DFT results

- monoclinic HfO2 in P21/c, interstitial Ir, net spin 0 μB at charge +1 and 1 μB at charge 0: HSE06 (remark: one charge is never the lowest (negative U); the carrier changes its orbital on the way; the host also self-traps holes; such barriers missed their lab check, and real ones can be far lower) classical capture barrier from the configuration-coordinate curves (hole capture at charge 0) 2.34 eV
- β-trisilicon tetranitride in P6$_3$/m, $\mathrm{H_{i}}$–$\mathrm{P_{Si}}$ pair, total magnetic moment 0 μB for q = +2 and 1 μB for q = +1, metastable configuration at q = +2: HISS (remark: a lower electronic state was found; it has rearranged away from the named sites; one charge is never the lowest (negative U); the pair isn't bound at some charges; the carrier changes its orbital on the way; one vibration describes it poorly; from an extrapolated curve; such barriers missed their lab check, and real ones can be far lower) classical capture barrier from the configuration-coordinate curves (electron capture at charge +2) 0.00 eV, Marcus capture barrier (electron capture at charge +2) 0.07 eV, Marcus capture barrier (hole capture at charge +1) 0.00 eV